First-principles data

Task: estimate the r²SCAN result for Cu3TaTeSe2S in Cm.
Answer: tantalum electric field gradient (V$_{zz}$) 4.59 ×10²¹ V/m², η$_{Q}$(Ta) 0.71, absolute value of the nuclear quadrupole coupling constant of tantalum 352 MHz, maximum tantalum nuclear quadrupole resonance (NQR) frequency 71.4 MHz, tellurium electric field gradient (V$_{zz}$) -7.74 ×10²¹ V/m² and η$_{Q}$(Te) 0.24

Task: estimate the r²SCAN result for tetragonal CuGa$_{2}$ in I4/mcm.
Answer: color coordinate L* 90, CIELAB a* -3, b* value -2 and chroma C* 4

Q: What does r²SCAN give for rhombohedral La$_{3}$Cu$_{2}$Zn$_{7}$ in R$\bar{3}$m?
A: The Zn 3d PDOS per atom integrated over occupied states is 10 and the centroid of the occupied Zn 3d PDOS (E$_{F}$ = 0) is -7.28 eV.

Task: estimate the r2SCAN+rVV10 result for CdBeTe2 in Pmn21.
Answer: shear modulus μ 23.5 GPa, Young's modulus 60.8 GPa, lateral contraction ratio ν 0.29, density ρ 5.61 g/cc, modulus of hydrostatic compression 49.0 GPa and A$_{U}$ 0.66

Q: What does r²SCAN give for cubic ScZrFeRu in F$\bar{4}$3m?
A: The modulus of hydrostatic compression is 154 GPa.

Q: What does r²SCAN give for rhombohedral Cs$_{2}$SrAs$_{2}$O$_{6}$ in R$\bar{3}$m?
A: The hole eff. mass (ab plane) is 2.3 m₀ and the c-axis hole effective mass is 0.82 m₀.

Q: What does r²SCAN give for orthorhombic NiSnTe in Pca2$_{1}$?
A: The Fermi-level DOS projected onto Ni 3d orbitals (per eV per Ni atom) is 0.20, the Fermi-level DOS projected onto Sn 5s orbitals (per eV per Sn atom) is 0.027, the Fermi-level DOS projected onto Sn 5p orbitals (per eV per Sn atom) is 0.12, the Fermi-level DOS projected onto Te 5s orbitals (per eV per Te atom) is 0.009 and the Fermi-level DOS projected onto Te 5p orbitals (per eV per Te atom) is 0.23.

Q: What does r2SCAN+U give for trigonal LiTlNpCl$_{6}$ in P$\bar{3}$1c?
A: The chlorine electric field gradient (V$_{zz}$) is 4.68 ×10²¹ V/m², the η$_{Q}$(Cl) is 0.78, the absolute value of the nuclear quadrupole coupling constant of chlorine is 9.24 MHz and the maximum chlorine nuclear quadrupole resonance (NQR) frequency is 5.07 MHz.

Task: estimate the r²SCAN result for tetragonal Ba$_{2}$Zn$_{7}$In in P$\bar{4}$m2.
Answer: Zn–Zn nearest-neighbor distance 2.60 Å, shortest Zn–In bond length 2.73 Å and shortest Ba–Zn bond length 3.47 Å

Task: estimate the r²SCAN result for tetragonal MgRuTeO$_{6}$ in P4$_{2}$nm.
Answer: energy above the convex hull 0.0 meV/atom, cohesive energy per atom 4.62 eV per atom, density ρ 5.95 g/cc and ΔE$_{f}$ with SOC -1.574 eV per atom

Q: What does r2SCAN+rVV10 give for orthorhombic C$_{7}$H$_{18}$N$_{2}$ in Cmc2$_{1}$?
A: The formation energy from the elements is -0.19 eV per atom.

Q: What does r2SCAN+rVV10 give for trigonal NaCdAlCl$_{6}$ in P312?
A: The electron DOS mass m$_{de}$ is 0.45 m₀, the N$_{C}$ (300 K) is 7.6e+18 cm⁻³, the CB1–CB2 separation is 0.78 eV, the effective mass (holes) is 5.6 m₀, the m$_{h}$* (DOS) is 19 m₀ and the valence band effective density of states N$_{v}$ at 300 K is 2.1e+21 cm⁻³.

Q: What does r2SCAN+rVV10 give for trigonal NaInTaCl$_{6}$ in P$\bar{3}$1c?
A: The chlorine electric field gradient (V$_{zz}$) is 9.22 ×10²¹ V/m², the η$_{Q}$(Cl) is 0.28, the absolute value of the nuclear quadrupole coupling constant of chlorine is 18.2 MHz and the maximum chlorine nuclear quadrupole resonance (NQR) frequency is 9.23 MHz.

Q: What does r²SCAN give for tetragonal BaMg$_{2}$GeSi in I4mm?
A: The imaginary part of the dielectric constant due to interband transitions at 0.5 eV is 9.1, the imaginary part of the dielectric constant due to interband transitions at 0.75 eV is 9.8, the imaginary part of the dielectric constant due to interband transitions at 1 eV is 8.8, the imaginary part of the dielectric constant due to interband transitions at 1.25 eV is 16, the imaginary part of the dielectric constant due to interband transitions at 1.5 eV is 15 and the imaginary part of the dielectric constant due to interband transitions at 2 eV is 18.

Q: What does r²SCAN give for tetragonal Sn$_{3}$AsP$_{2}$ in I4/mmm?
A: The average interband contribution to Im(ε) in the 800–2500 nm range is 2.3.

Task: estimate the r2SCAN+U result for triclinic V$_{2}$MoSiO$_{6}$ in P1.
Answer: incompressibility 221 GPa

Task: estimate the r2SCAN+rVV10 result for antarcticite (CaCl$_{2}$·6H$_{2}$O).
Answer: average Bader volume per Ca atom 11.6 Å^3, average Bader volume per O atom 16.9 Å^3, average Bader volume per H atom 2.1 Å^3 and average Bader volume per Cl atom 31.4 Å^3

Q: What does r²SCAN give for Y4MgAl12 in Im-3m?
A: The ε′(633 nm) is -6.6 and the ε$_{2}$ at 633 nm is 29.

Task: estimate the r²SCAN result for tetragonal V$_{5}$S$_{4}$ in I4/m.
Answer: ε′(633 nm) 2.8 and ε$_{2}$ at 633 nm 19

Task: estimate the r²SCAN result for rhombohedral Li$_{8}$ReO$_{6}$ in R$\bar{3}$.
Answer: energy separation to the next valence band of the same spin 0.03 eV

Task: estimate the r²SCAN result for monoclinic Ti$_{3}$Se$_{4}$ in C2/m.
Answer: magnetic moment per atom 0.00 Bohr magnetons per atom

Q: What does r²SCAN give for Ca7In3O2 in Cmmm?
A: The free-carrier plasma frequency is 2.39 eV, the root-mean-square Fermi velocity is 4.15 ×10⁵ m/s, the product of resistivity and mean free path is 39.1 ×10⁻¹⁶ Ω m², the ħω_p,min is 1.56 eV, the plasma frequency along the direction where it is highest is 2.79 eV and the resistivity scaling figure of merit ρλ for the best axis is 28.5 ×10⁻¹⁶ Ω m².

Task: estimate the r²SCAN result for tetragonal Ti$_{2}$MnIr$_{2}$AgAl$_{2}$ in P$\bar{4}$m2.
Answer: average Ti Bader charge 1.47 e, average Mn Bader charge -0.47 e, average Ir Bader charge -2.74 e, average Ag Bader charge -0.75 e and average Al Bader charge 1.87 e

Q: What does r2SCAN+rVV10 give for monoclinic KSr$_{2}$SbCl$_{8}$ in P2/m?
A: The shortest Sb–Cl bond length is 2.65 Å, the shortest Sr–Cl bond length is 2.82 Å and the shortest K–Cl bond length is 2.95 Å.

Task: estimate the r2SCAN+rVV10 result for triclinic C$_{15}$H$_{15}$NO$_{4}$S in P$\bar{1}$.
Answer: N 2p PDOS per atom integrated over occupied states 3.8, occupied N 2p band center relative to the valence band maximum -5.65 eV, S 3p PDOS per atom integrated over occupied states 1.5 and occupied S 3p band center relative to the valence band maximum -7.62 eV

Q: What does r²SCAN give for cubic NiIrB in F$\bar{4}$3m?
A: The reflectance at 450 nm is 52 %, the reflectance at 550 nm is 67 %, the reflectance at 633 nm is 68 % and the reflectance at 650 nm is 67 %.

Task: estimate the HSE result for monoclinic AgMnS$_{2}$ in C2/m.
Answer: calculated band gap E$_{g}$ 0.00 eV

Task: estimate the r²SCAN result for Ca2PtGe in P21/m.
Answer: width of the energy range where the principal components of Re ε differ in sign 0.00 eV and average interband contribution to Im(ε) in the 800–2500 nm range 21

Q: What does r2SCAN+U+rVV10 give for ZnMnCl4 in P2/m?
A: The b-axis electron effective mass is 0.54 m₀, the effective mass of electrons at an angle of 3° to the crystallographic a axis is 0.58 m₀ and the electron effective mass at 3° from the normal to the ab plane is 1.0 m₀.

Task: estimate the r²SCAN result for Rh5ZnIn4 in P4/mmm.
Answer: shortest Rh–Zn bond length 2.66 Å and shortest Rh–In bond length 2.73 Å

Q: What does r²SCAN give for tetragonal LaIr$_{2}$SnP in P4/nmm?
A: The Sn 5s PDOS per atom integrated over occupied states is 1.3, the centroid of the occupied Sn 5s PDOS (E$_{F}$ = 0) is -8.20 eV, the Sn 5p PDOS per atom integrated over occupied states is 2.7, the centroid of the occupied Sn 5p PDOS (E$_{F}$ = 0) is -4.03 eV, the P 3p PDOS per atom integrated over occupied states is 3.4 and the centroid of the occupied P 3p PDOS (E$_{F}$ = 0) is -5.48 eV.

Q: What does r²SCAN give for monoclinic Rh$_{3}$SiB in P2$_{1}$/m?
A: The calculated band gap E$_{g}$ is 0.00 eV.